Simulation summary

formula & space group & functional & direction-averaged hole mass m_h (harmonic mean) [m₀] \\
\hline
ordered In0.8Ga0.2P & No. 160 & DFT-PBEsol & 0.129 \\